Calculated properties

BaSn (Cmcm, orthorhombic); DFT (PBE); electronic density of states near the Fermi level (within about 0.2 eV) 0.402 states/eV per atom; average Fermi velocity 3.417 10⁵ m/s
alpha-quartz SiO<sub>2</sub> (P3<sub>1</sub>21, trigonal), (0001) surface, 7.3 Å thick layer; HSE06@PBE; EA 4.34 eV [experimental value: SiO2 (amorphous): electron affinity 0.9 eV (300 K, approximate)]
TaNbV<sub>2</sub>O<sub>10</sub> (P4, tetragonal), Cl substitutional on O (site 4 of 4), 1 in every 20 substituted; DFT (PBEsol) (remark: doubtful: the moment doesn't fit the electron count, so bands are partly filled on this k-mesh); net spin magnetisation per cell 0.763 Bohr magnetons; highest spin moment of any atom 0.144 Bohr magnetons
In<sub>2</sub>Ga<sub>2</sub>SSe<sub>3</sub> (P3m1, trigonal), neutral Li at an interstitial site, 32-atom supercell; PBE+D3(BJ); maximum host-atom displacement 0.102 angstrom
α-NaVO3 (C2/c), (001) surface, 8.4 Å film; CHGNet 0.3.0 (machine-learned potential); surface energy σ 0.29 J m⁻²
InAlN<sub>2</sub> (P3m1, trigonal), (11-20) surface, 10.0 Å thick layer; revPBE+D3(BJ) (remark: doubtful: it includes the strain energy of another functional's geometry); surface energy σ 1.71 J m⁻²
W2Se3S (Cm); hybrid DFT (HSE06); theoretical direct gap E<sub>g</sub>,dir 1.872 eV
AlAs, film, in (10-10) orientation,, about 14 Å thick, with antimony in place of the outermost arsenic; PBE+D3(BJ); EA 3.74 eV